DFT results

With TASK, we obtain for MgLu2HfO6 (R-3) (remark: doubtful) a hole effective mass (harmonic mean over directions) of 3.535 m0.

Calculations on Ag3PSe4 (P-43m) with HSE06 hybrid DFT (remark: without LO-TO splitting) yield a highest Γ-point phonon frequency of 392 cm^-1.

Calculations on Pd2CuSn4 (R-3m) (at 4 GPa) with HSE06 hybrid DFT yield a density of electronic states g(E) within roughly 0.2 eV on either side of the Fermi level of 0.278 states/eV per atom.

Calculations on Mg2ZnO3 (P-3m1) with DFT (PBEsol) yield a wavenumber of the lowest-lying optical phonon at the Brillouin zone centre (negative if imaginary) of 142.7 cm^-1, a lattice thermal conductivity κ_⊥ (normal to c) at 300 K of 13.10 W/(m K) and an orientation-averaged phonon thermal conductivity at 300 K for isotopically pure material of 11.93 W/(m K).

Calculations on Ba2IrCu (R3m) with optPBE-vdW yield a formation energy per atom of -0.2 eV atom⁻¹.

With TASK, we obtain for AcRhH6 (R-3m) a hole effective mass (harmonic mean over directions) of 0.518 m0.

Calculations on ordered Mg0.25Zn0.25Cd0.5Se (Cm) with r2SCAN meta-GGA yield a formation energy per atom of -0.9 eV atom⁻¹.

With WC, we obtain for BaFe2PAs (I4mm) (-0.75% uniaxial strain along [100]) a density of electronic states g(E) within roughly 0.2 eV on either side of the Fermi level of 0.601 states/eV per atom.

With v2-sregTM, we obtain for ordered CuSn0.5Si0.5O3 (Pmm2) (remark: not the ground state) a calculated bandgap of 0.5 eV.

With DFT (PBEsol), we obtain for tetragonal double perovskite Sr2CdWO6 (at 6 GPa) a wavenumber of the lowest-lying optical phonon at the Brillouin zone centre (negative if imaginary) of -80.11 cm^-1, an average high-frequency dielectric constant of 4.810, an isotropically averaged refractive index n(λ → ∞) of 2.193 and a signed birefringence (n_ε − n_ω) of 0.011.

Calculations on Cs2KAsF6 (Fm-3m) with DFT (PBEsol) (remark: without LO-TO splitting) yield a highest Γ-point phonon frequency of 474 cm^-1.

Calculations on TiW3 (Cmcm) with PBEsol+DMFT yield a calculated bandgap of 0.0 eV.